Calculated properties

## Ge(001)–GeO2 interface, Ge atom (bonded to 3 O at 1.86 to 1.92 Å; 0.0 Å from the defect's centre; 3.4 Å into the amorphous GeO2 from the interface) at a Ge dangling bond (backed by three O) (charge -1; 3.4 Å into the amorphous GeO2 from the interface) in a stack
HSE06 ΔSCF results
remark: atoms' shifts narrowly missed their lab check; one small model of the interface; includes this model's interface dipole
core-level Ge 2p binding-energy shift (relative to the mean line inside the Ge without the defect): -0.50 eV

## Ge-I, vacancy-nitrogen pair (V_Ge–N_Ge), at the measured lattice, charge -1, atom: Ge with 3 Ge at 2.49 to 2.50 Å, 2.0 Å from the defect
PBEsol ΔSCF on r2SCAN geometries results
remark: such values missed their lab check; the ground state's spin is unsure; one k-point can split like atoms by about 0.3 eV
core-level Ge 2p binding-energy shift (relative to the perfect crystal): -0.86 eV